| Crystal | Space group | Theory | net magnetization [μ_B/atom] |
|---|---|---|---|
| Ca<sub>6</sub>MgPd<sub>2</sub> | Immm | r2SCAN | 0.00 |
| Ca<sub>2</sub>C<sub>12</sub>HF | P-6m2 | r2SCAN | 0.00 |